When cesium hexachloroplutonate(IV) [P-3m1, no. 164] is calculated with r2SCAN meta-GGA, the largest local spin magnetic moment μ_spin is 4.285 Bohr magnetons.

We ran HSE12s on Au3 Y4 Zn1 [P4/mmm, no. 123] and found that its density of states N(E) averaged over approximately EF ± 0.2 eV is 0.496 states/eV per atom.

We ran HSE06 hybrid DFT on a (110) surface slab of Ga1 Ir2 W1 (film thickness ~10 Å) and found that its density of states N(E) averaged over approximately EF ± 0.2 eV is 0.439 states/eV per atom.

We ran GGA-PBEsol on Co2 Ni1 Ru1(11-20) [P-6m2, no. 187] (thickness t = 3.8 Å) and found that its magnetization M is 1.07 Bohr magnetons per atom.

When a neutral rhodium-on-gallium antisite defect (5-fold site) in Ca2 Ga3 In1 Rh4 [P-4m2, no. 115] (30-atom supercell, referenced to the pure elements) is calculated with r²SCAN+SOC (remark: doubtful), the defect formation energy is 2.49 eV.

When Br5 Ni1 Rb2(100) [I4mm, no. 107] (thickness t = 11.1 Å) is calculated with HISS, the magnetization M is 0.12 Bohr magnetons per atom.

When a neutral indium-on-gold antisite defect (site 4 of 5) in Au5 In6 Sb4 [P1, no. 1] (30-atom supercell) is calculated with r2SCAN meta-GGA, the average outward breathing displacement of the defect's nearest neighbours is 0.116 Å and the maximum host-atom displacement is 0.449 Å.

When a neutral Ti vacancy (next to 8 Pd and 4 Ti) in Ti4VPd3 [P4/mmm] (32-atom cell) is calculated with GGA-PBEsol, the density of states N(E) averaged over approximately EF ± 0.4 eV is 1.107 states/eV per atom and the spin polarization near the Fermi level is 0.02 %.

We ran HSE06 hybrid DFT on Ca1 Sr2 Zn9(100) [C2/m, no. 12] (thickness t = 13.5 Å) and found that its WF is 2.82 eV.

When an arsenic substitutional on phosphorus in B1 indium monophosphide (1 out of 27) is calculated with optB88-vdW (remark: doubtful: it includes the strain energy of another functional's geometry), the substitution energy is -0.10 eV.

We ran HSE03 on Al1 Pd2(001) [Pnma, no. 62] (thickness t = 7.8 Å) (remark: doubtful: it includes the strain energy of another functional's geometry) and found that its specific surface energy is 1.70 J m⁻².

We ran r2SCAN meta-GGA on Ti3Mn4Cr [Im-3m] (remark: doubtful) and found that its theoretical Eg is 0.00 eV.